{"compound": "IrIn4S", "space_group": "Imma", "method": "r²SCAN", "Im ε_inter at ħω = 0.5 eV": 32, "Im ε_inter at ħω = 0.75 eV": 13, "Im ε_inter at ħω = 1 eV": 11, "Im ε_inter at ħω = 1.25 eV": 13, "Im ε_inter at ħω = 1.5 eV": 14, "Im ε_inter at ħω = 2 eV": 13}
{"compound": "TlSCN", "space_group": "Pbcm", "method": "r²SCAN", "calculated minimum direct band gap [eV]": 2.70, "bandgap calculated with spin–orbit coupling (SOC) [eV]": 2.04}